compound  system  theory  remark  result
bare α-Al2O3(0001)  surface Al atom (bonded to 3 O, and to F of the adsorbate; 0.3 Å above the adsorbate-free surface's top heavy atom) beside intact adsorbed WF6, coverage 0.73 per nm²  PBEsol ΔSCF on r2SCAN+rVV10 geometries  its lab check passed, but had no case like this; partly dissociated, with a bond stretched by over 18%; at best metastable, as a reacted form is lower; a bond of the surface opens  XPS chemical shift of Al 2p3/2 from the substrate component 0.22 eV
bare RuAl(110)  surface Al atom (bonded to 6 Ru and 3 Al, and to C and W of the adsorbate; 0.1 Å below the adsorbate-free surface's top heavy atom) beside intact adsorbed W(CO)6, coverage 1.00 per nm²  r2SCAN ΔSCF on r2SCAN+rVV10 geometries  its lab check passed, but had no case like this; at best metastable, as a reacted form is lower  XPS chemical shift of Al 2p3/2 from the substrate component 0.59 eV; initial-state component of the Al 2p3/2 binding energy shift with respect to the substrate line 0.67 eV; ΔBE_final(Al 2p3/2) vs. substrate peak -0.08 eV